Calculated properties

Task: estimate the Stillinger-Weber (force field) result for Cd4STeSe2 [Pc].
Answer: cell volume per atom 28.4 Å³ per atom

Task: estimate the GGA-PBEsol result for NbGeP [P4/nmm].
Answer: bulk elastic modulus 168 GPa

Q: What does MACE-MPA-0+D3(BJ) (machine-learned potential) give for AlPTeSe3 [P1]?
A: The bulk elastic modulus is 27 GPa.

Q: What does GGA-PBEsol give for Zn3Pd [I4/mmm]?
A: The 300 K lattice-scattering resistivity in the basal plane is 7.541 μΩ cm, the ρ_ph(300 K) along c is 12.55 μΩ cm, the electron-phonon coupling strength λ is 0.325 and the average distance an electron travels between collisions at room temperature is 13.74 nm.

Task: estimate the GGA-PBEsol result for Ga5PdSc [P4/mmm].
Answer: bulk resistivity at room temperature 16.3 μΩ cm

Q: What does BEEF-vdW give for Sn2SrCa2O7 [I4/mmm]?
A: The cell volume per atom is 14.2 Å³ per atom.

Task: estimate the GGA-PBEsol result for Ga2Co2ZrLa [P-3m1].
Answer: DOS near E_F (about ±0.2 eV) 0.808 states/eV per atom, Hill shear modulus 48.58 GPa, VRH Young's modulus 125.9 GPa, elastic modulus C11 194.4 GPa, elastic modulus C12 92.50 GPa and elastic modulus C13 55.07 GPa

Task: estimate the HSE06+BSE result for orthorhombic tridymite (silica) [C222_1].
Answer: E_b (lowest direct exciton) 1.346 eV and n at 589 nm including e–h interaction 1.550
In experiments on SiO2 (amorphous), the refractive index is 1.46 (infrared). In experiments on SiO2 (α-quartz, P3121), the exciton binding energy is 0.6 eV (single crystal, approximate, absorption edge minus first exciton peak).

Task: estimate the GGA-PBEsol result for NbBiBa2O6 [R-3] (-2% isotropic strain within the (0001) plane).
Answer: cell volume per atom 15.2 Å³ per atom

Q: What does r2SCAN+D3(BJ) give for Pt4Te3SSe4 [Cm]?
A: The DOS near E_F (about ±0.4 eV) is 0.282 states/eV per atom, the maximum phonon frequency at Γ (simulation cell) is 285.9 cm⁻¹ and the mixing energy relative to PtSSe and PtTeSe in the P2/m structure is 11.80 meV per atom.

Task: estimate the r²SCAN result for Al2MnCr3 [P4mm] (fixed Cr3MnGa2 cell) (remark: without LO-TO splitting).
Answer: highest optical phonon frequency at Γ 425 cm⁻¹

Q: What does r²SCAN give for ScInO [R-3m]?
A: The DOS near E_F (about ±0.2 eV) is 0.335 states/eV per atom, the Drude plasma energy ħω_p averaged over directions is 4.576 eV, the Drude plasma frequency for light polarized in the basal plane is 5.485 eV, the Drude ħω_p (c-axis component) is 1.622 eV, the direction-averaged ρλ is 17.38 10⁻¹⁶ Ω m² and the basal-plane ρλ is 13.24 10⁻¹⁶ Ω m².

Q: What does GGA-PBEsol give for AlGa6N7 [I-4m2]?
A: The electron band mass is 0.18 m₀.

Q: What does HSEsol give for Al2GaP3 [P3m1] (pressure: 2 GPa)?
A: The calculated lowest direct bandgap is 3.061 eV.

Q: What does GGA-PBEsol give for BiAgSBr2 [Cmcm]?
A: The formation enthalpy is -0.56 eV atom⁻¹.

Task: estimate the r²SCAN result for Hg4ZnSe2Te3 [I-4m2] (remark: without LO-TO splitting).
Answer: highest optical phonon frequency at Γ 178 cm⁻¹

Q: What does rSCAN give for AuSrBaAs [F-43m]?
A: The calculated energy band gap is 0.73 eV.

Q: What does HSE give for MgZrSi [P-6m2] (remark: without LO-TO splitting)?
A: The highest optical phonon frequency at Γ is 457 cm⁻¹.

Task: estimate the r²SCAN result for Ge4S2SeTe [Cm] (remark: doubtful: it relaxed to a cell whose proportions differ from the given one's by over 8%).
Answer: Hill shear modulus 16.10 GPa, VRH Young's modulus 40.28 GPa, Hill-averaged Poisson ratio 0.251, longitudinal acoustic velocity (polycrystalline average) 3.171 km/s and shear sound speed (polycrystalline) 1.828 km/s

Task: estimate the r2SCAN-L result for LaAl2Si2 [P-3m1].
Answer: cell volume per atom 21.5 Å³ per atom

Task: estimate the r2SCAN+D3(BJ)-ATM result for Sn2ZrHfO8 [Immm].
Answer: ε_s 17.2

Task: estimate the PET-OMat-S (machine-learned potential) result for Ba2Au2Na2Te3Se [P1].
Answer: formation enthalpy -1.08 eV atom⁻¹

Q: What does vdW-DF give for Sc2In2AlN5 [R3m] (at 4 GPa)?
A: The cell volume per atom is 11.7 Å³ per atom.

Q: What does r²SCAN give for InLaSe2 [P2_1/m] (remark: without LO-TO splitting)?
A: The highest optical phonon frequency at Γ is 193 cm⁻¹.